Computed values

Q: What does r²SCAN give for the (131) surface of FeSiB (Cmcm)?
A: The surface energy is 0.95 J/m2.

Task: estimate the r²SCAN+rVV10 result for the (130) surface of Ho4InS2 (Cmcm).
Answer: surface energy 1.08 J/m2

Task: estimate the r²SCAN result for a (100)-oriented scandium pyrogermanate surface (Fd-3m).
Answer: surface energy 2.25 J/m2

Task: estimate the r²SCAN result for a (012)-oriented NiHf2As surface (P21/m) (nonmagnetic calculation).
Answer: surface energy 1.58 J/m2

Task: estimate the r²SCAN result for a (001)-oriented Cu2SrBaO4 surface (P4/mmm).
Answer: surface energy 0.96 J/m2

Task: estimate the r²SCAN result for a (10-1)-oriented Mg3Ba2H10 surface (C2/m).
Answer: surface energy 0.53 J/m2

Q: What does r²SCAN give for a (110)-oriented HgMgTe2 surface (I-42d)?
A: The surface energy is 0.25 J/m2.

Task: estimate the r²SCAN result for a (001)-oriented Rh5CaAs3 surface (Cmcm).
Answer: surface energy 1.23 J/m2

Q: What does r²SCAN+rVV10 give for a (001)-oriented AlGa2AsSe3 surface (Cm) (remark: may be polar)?
A: The surface energy is 0.68 J/m2.

Task: estimate the r²SCAN result for a (11-23)-oriented Rh2Ge3 surface (R-3c).
Answer: surface energy 0.84 J/m2

Q: What does r²SCAN give for the (101) surface of Co2Al9 (P21/c) (no spin)?
A: The surface energy is 1.50 J/m2.

Q: What does r²SCAN give for the (110) surface of TaMo2O6 (P42/mnm)?
A: The surface energy is 1.20 J/m2.

Task: estimate the r²SCAN result for a (103)-oriented CaBa2O3 surface (Fddd).
Answer: surface energy 0.46 J/m2

Task: estimate the r²SCAN result for a (10-1)-oriented FeMg2NdO6 surface (Pc) (remark: may be polar).
Answer: surface energy 1.53 J/m2

Task: estimate the r²SCAN result for the (100) surface of Fe6Ge5 (C2/m) (remark: perhaps lowered by a distortion).
Answer: surface energy 1.24 J/m2

Task: estimate the r²SCAN result for the (0001) surface of Gd3Ni8Sn4 (P63mc).
Answer: surface energy 1.42 J/m2